Calculated properties

Bi2CaO4 in Imma, orthorhombic, conduction electrons; r2SCAN with spin–orbit coupling; peak relaxation-time-normalized power factor at 300 K 9.4 ×10¹⁰ W/(m K² s); peak relaxation-time-normalized power factor at 600 K 19 ×10¹⁰ W/(m K² s); peak relaxation-time-normalized power factor at 900 K 24 ×10¹⁰ W/(m K² s)
Gd2GeB2O8 in Pbcn, orthorhombic; r2SCAN; vib. free energy (50 K) 91 meV/atom; vib. free energy (100 K) 90 meV/atom; vib. free energy (200 K) 82 meV/atom; vib. free energy (298 K) 69 meV/atom; vib. free energy (600 K) -2 meV/atom; vib. free energy (1000 K) -148 meV/atom
Rb2Co(SO4)2·6H2O in P21/c; HSE06; optical permittivity ε_opt 2.20; n 1.48; refractive index anisotropy (Δn) 0.018; electronic zero-frequency reflectivity R(0) 0.038; α_e 23.3 Å³ per formula unit [expt.: refractive index 1.4859 (Tutton's salt, at 589 nm, least principal value), size of the birefringence 0.0155 (monoclinic Tutton's salt, single crystal, at 589 nm)]
BaGa2O7B2 in R32, rhombohedral; HSE06; optical permittivity ε_opt 2.48; n 1.57; refractive index anisotropy (Δn) 0.040; electronic zero-frequency reflectivity R(0) 0.050; α_e 14.8 Å³ per formula unit
KBePO4 in Pna21; HSE06; optical permittivity ε_opt 2.36; n 1.54; refractive index anisotropy (Δn) 0.006; electronic zero-frequency reflectivity R(0) 0.045; α_e 6.51 Å³ per formula unit
ordered Cd0.5Zn0.5Te in P3m1, trigonal; r2SCAN; powder SHG coefficient 34.1 pm/V; largest nonlinear optical coefficient d with fundamental and second harmonic polarised in the same direction 78.2 pm/V; Miller δ 0.123 pm/V
orthorhombic EuF3; r2SCAN; single-axis rms displacement u_rms (Eu, 298 K) 0.068 Å; single-axis rms displacement u_rms (F, 298 K) 0.097 Å
ordered AgGe0.5Si0.5Te2 in Fmm2, orthorhombic; r2SCAN with spin–orbit coupling (remark: The undoped crystal's own electrons and holes change the coefficient by 10 μV/K or more up to 10¹⁸ per cm³ at 300 K, up to 10¹⁹ at 600 K and up to 10²⁰ at 900 K, and the second set's often at heavier doping and lower temperature too. Those values, of which some even have their sign reversed, hang on the gap, and on giving electrons and holes the same relaxation time. r2SCAN usually makes a gap too narrow. HSE06 gives these bands a gap of 0.41 eV); intrinsic thermopower at 300 K -31 uV/K; intrinsic thermopower at 600 K -22 uV/K; intrinsic thermopower at 900 K -36 uV/K
PtZnY2O6 in P21/c, monoclinic, p-type carriers; r2SCAN with spin–orbit coupling; Seebeck coefficient at 300 K and a carrier concentration of 1e+18 cm⁻³ 627 uV/K; Seebeck coefficient at 300 K and a carrier concentration of 1e+19 cm⁻³ 430 uV/K; Seebeck coefficient at 300 K and a carrier concentration of 1e+20 cm⁻³ 242 uV/K; Seebeck coefficient at 300 K and a carrier concentration of 1e+21 cm⁻³ 89 uV/K
ZrBa2Te2S2 in I4/mmm, tetragonal, 600 K; r2SCAN+rVV10; lattice thermal conductivity along the a axis 1.8 W/m-K; lattice thermal conductivity along the b axis 1.8 W/m-K; κ_L along c 0.77 W/m-K
KAgO in I4/mmm; r2SCAN; vib. free energy (50 K) 38 meV/atom; vib. free energy (100 K) 33 meV/atom; vib. free energy (200 K) 13 meV/atom; vib. free energy (298 K) -17 meV/atom; vib. free energy (600 K) -150 meV/atom; vib. free energy (1000 K) -385 meV/atom
CsAu3Se2 in P-3m1; HSE06; optical permittivity ε_opt 5.68; n 2.38; refractive index anisotropy (Δn) 0.263; electronic zero-frequency reflectivity R(0) 0.167; α_e 25.6 Å³ per formula unit